Calculations on diindium pentatelluride(II) with vdW-DF-cx (remark: doubtful: it includes the strain energy of another functional's geometry) yield an enthalpy of formation of -0.17 eV/atom. In the lab, In2Te5 (phase not stated) shows a formation enthalpy of -175.3 kJ/mol (298.15 K). Calculations on Ta3SiGe4 in P-43m with GGA-PBEsol yield an enthalpy of formation of 0.93 eV/atom. With PET-MAD-S 1.6 (machine-learned potential), we obtain for Ca2Rh in I4/mcm an enthalpy of formation of -0.34 eV/atom. With r2SCAN+rVV10, we obtain for FeNb2S6 in C2/m an enthalpy of formation of -1.01 eV/atom. With r2SCAN+D3(BJ), we obtain for TaNb3S8 in R-3m an enthalpy of formation of -1.25 eV/atom. With r2SCAN+rVV10, we obtain for Mg6SeS5 in Pm (remark: doubtful: it includes the strain energy of another functional's geometry) an enthalpy of formation of -1.65 eV/atom. With r²SCAN, we obtain for uranium(IV) oxysulfide (UOS) in P4/nmm an enthalpy of formation of -2.81 eV/atom. Calculations on CrAg8 in I4/mmm with PET-OMat-S (machine-learned potential) yield an enthalpy of formation of 0.11 eV/atom. Calculations on Ir8In in I4/mmm with MACE-MPA-0 (machine-learned potential) yield an enthalpy of formation of 0.06 eV/atom. With r2SCAN+rVV10+SOC, we obtain for TlHgGaF6 in P312 an enthalpy of formation of -2.24 eV/atom. With DFT-LDA, we obtain for Y3ScIr4 in P4/mmm (remark: doubtful: it includes the strain energy of another functional's geometry) an enthalpy of formation of -0.83 eV/atom. With DFT-LDA, we obtain for CaTi2N3 in Immm (remark: doubtful: it includes the strain energy of another functional's geometry) an enthalpy of formation of -2.10 eV/atom. Calculations on Sr4O3F2 in C2/m with GGA-PBEsol yield an enthalpy of formation of -3.14 eV/atom. With GGA-PBEsol, we obtain for V8AlGa3 in Immm an enthalpy of formation of -0.22 eV/atom. With OFR2, we obtain for Ca5Ag in C2/m (remark: doubtful: it includes the strain energy of another functional's geometry) an enthalpy of formation of -0.05 eV/atom. Calculations on gallium(III) antimonide (GaSb) in I-4m2 with SevenNet-l3i5 (machine-learned potential) yield an enthalpy of formation of 0.04 eV/atom. When GaSb (F-43m) is measured, the formation enthalpy is -41.8 kJ/mol, or -0.217 eV/atom (298 K).